Al replacing Hf in the TiN(001)/m-HfO₂(010)/TiN(001) stack with 3.7 additional O per square nanometre, monoclinic HfO₂ region, 5.9 Å away from the last atomic plane of the electrode at interface 1, bonded to 7×O, 9.4×10¹³ cm⁻²
functional: LAK
remark: one site in one model
charge state at the electrode's Fermi level: -1 e
number of Bader electrons that the electrode gains from the defect: -0.45
Bader charge of the Al atom: 2.60 e

interstitial N at the coincidence interface of NiAl(110) with two sheets of graphene, one solute atom in 1.04 nm², cells matched 9:20 at the surfaces, in-plane twist 30°, graphene strains 0.8% and -1.2%
functional: rev-vdW-DF2
remark: the same calculation in r2SCAN missed its lab check; an idealized interface, with no sites tried inside the graphene
Rice-Wang change in the work of separation per solute atom (negative if embrittling) (solute on the NiAl fracture surface): 0.04 eV

gas-phase reaction WCl5 + SiF(OSiH3)3 → WCl4F + SiCl(OSiH3)3, second reactant: a molecular model of a fluoride; surface modeled: silica
functional: ωB97M-V//ωB97X-D3(BJ)
remark: not checked against measurements; strong spin-orbit coupling is left out
reaction enthalpy at 298 K: 26.4 kJ/mol
Gibbs energy of reaction at 100 °C and 1 bar: 16.7 kJ/mol
Gibbs energy of reaction at 200 °C and 1 bar: 14.3 kJ/mol
Gibbs energy of reaction at 300 °C and 1 bar: 12.0 kJ/mol
Gibbs energy of reaction at 400 °C and 1 bar: 9.6 kJ/mol

second TS in the aqueous Si-N bond-breaking reaction between H₃PO₄ and the Si(OH)₃-NHSi(CH₃)₃ cluster model of SiCN, 3 further explicit waters, etchant at 1 mol/L, associative path; at this point: Si-N breaks and H transfer
functional: ωB97M-V/SMD//B3LYP-D4
Si-N Wiberg bond order (bond to the leaving group): 0.22
intrinsic atomic orbital charge on the central Si: 1.90 e
intrinsic atomic orbital charge on the leaving N: -0.97 e

ClF₃/a-HfO₂ with 6.7 surface OH groups per nm², not dissociated, surface concentration 0.84E14 cm-2
functional: ωB97M-V//r2SCAN+rVV10
remark: not checked against measurements; one small patch, and a learned potential made the glass; at best metastable, as a reacted form is lower in r2SCAN+rVV10
adsorption energy (negative if bound): -0.91 eV

thermal ALD of Ru on Ru(0001) using RuCp2/O₃/H₂ cycles, doses: 10 Pa for 2 s then 100 Pa for 10 s then 100 Pa for 10 s, with 5 s purges
functional: a mean-field microkinetic model on rev-vdW-DF2 (worse than guessing on published processes)
remark: this model missed its lab check; the model has no sink for the precursor's carbon, so any that stays limits growth; no growth of Ru, with solid C favoured; that may be false, as this functional puts deposition too far uphill
net Ru growth per cycle (200 °C): 0.00 atoms/nm²

a free-standing (111) film of 5 cation layers cut from monoclinic (P21/c) Hf0.5Zr0.5O2, Hf and Zr in alternate planes, with 5 H2O taken up on each face per 49 Å² cell
functional: r2SCAN+rVV10
remark: not checked against measurements; some molecules are loosely bound and turn easily; sensitive to the arrangement of H; the k-mesh can miss a band edge
electron affinity (from the bulk band edge, face with the higher vacuum level): 1.21 eV
electron affinity (from the bulk band edge, face with the lower vacuum level): 1.12 eV

bare (100) face of TiN, reaction [C4H9S]* + Ru(C6H6)(chd) → [C4H9S]Ru(C6H6)* + chd (Ru(C6H6)(chd) = (benzene)(1,3-cyclohexadiene)ruthenium) at a full inhibitor layer of butanethiol (bound by BuSH → C4H9S* + ½ H2; 5.6 per nm²), less one molecule per cell,, 1.78 nm² periodic slab model
functional: optB88-vdW//r2SCAN+rVV10
remark: not checked against measurements; the reference layer relaxed to a lower form
reaction energy (from the separated reactants to the separated products): 2.26 eV

surface reaction SiBrN(CH₃)₂_ads → N(CH₃)₂_ads + SiBr_ads on tetragonal MoSi₂(112), Si termination
functional: optB88-vdW//rev-vdW-DF2
remark: the same calculation in rev-vdW-DF2 missed its lab check
activation barrier from the adsorbed reactant: 0.14 eV

the gas-phase dissociative electron attachment e⁻ + c-Si6H12 → H11Si6⁻ (SMILES [SiH]1[SiH2][SiH2][SiH2][SiH2][SiH2]1) + H, parent molecule: cyclohexasilane
functional: ωB97M-V//ωB97X-D3(BJ)
remark: not checked against measurements
thermochemical threshold energy at 0 K: 1.15 eV

single K atom on freestanding 1H-MoSe₂ monolayer with one Se vacancy in the top Se layer
functional: RPBE on r2SCAN+rVV10 geometries
remark: not checked against measurements
barrier to pass through the sheet from where it lands (from above): 7.84 eV
barrier to pass through the sheet from where it lands (from below): 7.41 eV

Re at the Mo(110)/Si-terminated 3C-SiC(111) coincidence interface, 1 solute per 0.84 nm², 6:5 surface unit cell match, twist angle 19.5°, SiC strain 2.3% and 0.2%
functional: RPBE
remark: not checked against measurements; an idealized interface, with no sites tried inside the SiC
segregation energy from a substitutional site in bulk Mo (negative if bound) (most stable site): -0.20 eV